Calculated properties

compound & case & method & remark & result \\
\hline
OH-terminated amorphous TiO2 (4.1 OH nm⁻²) & reaction MoO2Br2 → MoO2Br* + Br*, 1.46 nm² of surface per supercell & r²SCAN+rVV10 & one patch of a glass that a learned potential made; the saddle may be that of another motion & Bader charge of the reacting O atom at the transition state -1.18 e; Bader charge of the reacting Ti atom at the transition state 2.30 e; Bader charge of the reacting Mo atom at the transition state 2.54 e; Bader charge of the reacting Br atom at the transition state -0.60 e \\
hydroxylated monoclinic ZrO2(-111) with 4.5 bridging OH nm⁻² & reaction O-H* + Ru(tmm)(CO)3 → O-Ru(CO)3(tmm·H)* (Ru(tmm)(CO)3 = tricarbonyl(trimethylenemethane)ruthenium) at a full inhibitor layer of bis(dimethylamino)dimethylsilane (bound by SiMe2(NMe2)2 + H* → SiC4H12N* + C2H7N; 2.3 per nm²), less one molecule per cell,, 1.33 nm² of surface per supercell & r²SCAN+rVV10 & - & Bader charge of the reacting O atom at the transition state -1.19 e; Bader charge of the reacting H atom at the transition state 0.42 e; Bader charge of the reacting Ru atom at the transition state 1.08 e; Bader charge of the reacting C atom at the transition state -0.17 e \\